DFT results

Formula & Space group & Theory & G-modulus [GPa] & E-modulus [GPa] \\
\hline
güggenite (Cu₂MgO₃) & - & r2SCAN+U & 70 & 174 \\
ReGaGe (rhenium gallium germanide) & No. 129 & r2SCAN+rVV10 & 157 & 377 \\
Li5Cu3Ti3GeO12 & P-1 & r2SCAN+U & 57 & 146 \\
CsPdTe (cesium palladium telluride) & No. 62 & r2SCAN meta-GGA & 9 & 23 \\
intermetallic ZrPtBe & No. 62 & r2SCAN meta-GGA & 72 & 189 \\
NO₅Sc₈ & No. 123 & DFT (PBEsol) & 96 & 240 \\
CNTaW & No. 25 & r2SCAN meta-GGA & 277 & 669 \\
InNbO₃ (indium niobium oxide) & No. 227 & r2SCAN meta-GGA & 77 & 192 \\
C₄NNb₅ & No. 160 & r2SCAN meta-GGA & 186 & 466 \\
ErInO₃ (erbium indium oxide) & No. 73 & r2SCAN meta-GGA & 62 & 165 \\
InGaSe₃ (indium gallium selenide) & No. 169 & r2SCAN+rVV10 & 18 & 46 \\
AlB2-type B₂Ca & - & r2SCAN meta-GGA & 109 & 253 \\